Within SOGGA, MoNiAl10 in R-3 is found to have an average DOS within approximately ±0.4 eV of the Fermi level of 0.502 states/eV per atom. ordered ZnGa$_{1.5}$Al$_{1.5}$ in No. 12 was studied in vdW-DF2, where its average DOS within approximately ±0.4 eV of the Fermi level equals 0.343 states/eV per atom. Within r2SCAN meta-GGA, S substituting for O (site 1 of 2) in Ba2SrFeO6 in I4/m (1 in 24) is found to have an average DOS within approximately ±0.4 eV of the Fermi level of 0.383 states/eV per atom, a spin polarization P close to the Fermi level of -83.51 %, a total spin moment per cell of 16 μB and a maximum spin magnetic moment on a single atom of 2.443 μB. Ag substituting for Co (14-fold site) in Al$_{5}$Co$_{2}$Ni$_{2}$Ru in No. 8 (1 in 6) was studied in HSE06 hybrid DFT, where its average DOS within approximately ±0.4 eV of the Fermi level equals 0.176 states/eV per atom, its spin polarization P close to the Fermi level equals 16.95 %, its total spin moment per cell equals 6.901 μB and its maximum spin magnetic moment on a single atom equals 1.553 μB. In substituting for Sn in AuNi$_{2}$Sn in No. 139 (1 in 8) was studied in HSE06 hybrid DFT (remark: doubtful), where its average DOS within approximately ±0.4 eV of the Fermi level equals 0.342 states/eV per atom. Within DFT (PBEsol), a neutral vacancy on the O sublattice (next to 1 Ta and 2 V) in O$_{4}$TaV in No. 119 (30-atom cell) is found to have an average DOS within approximately ±0.4 eV of the Fermi level of 0.429 states/eV per atom, a spin polarization P close to the Fermi level of 75.49 %, a total spin moment per cell of 11.29 μB and a maximum spin magnetic moment on a single atom of 1.675 μB. NbFeP in Pnma was studied in PBEsol+SOC, where its average DOS within approximately ±0.4 eV of the Fermi level equals 0.505 states/eV per atom. A neutral S vacancy (site 3 of 4) in NbSnPt2S8 in C2/m (24-atom cell) was studied in rVV10, where its average DOS within approximately ±0.4 eV of the Fermi level equals 0.355 states/eV per atom. Ge substituting for Al (7-fold site) in Mg3Ag2Al7 in R-3m (1 in 28) was studied in r²SCAN+SOC (remark: doubtful), where its average DOS within approximately ±0.4 eV of the Fermi level equals 0.313 states/eV per atom. ZrCu5Al7 in C2 was studied in OFR2, where its average DOS within approximately ±0.4 eV of the Fermi level equals 0.260 states/eV per atom. Cs2NbClI5 in I4mm was studied in HSE06 hybrid DFT, where its average DOS within approximately ±0.4 eV of the Fermi level equals 0.339 states/eV per atom. Neutral Mn on the Ge site (site 1 of 3) in Ge$_{6}$HfMn$_{6}$ in No. 191 (39-atom cell) was studied in DFT (PBEsol) (remark: doubtful), where its average DOS within approximately ±0.4 eV of the Fermi level equals 0.647 states/eV per atom, its spin polarization P close to the Fermi level equals 16.61 %, its total spin moment per cell equals 29.76 μB and its maximum spin magnetic moment on a single atom equals 2.607 μB.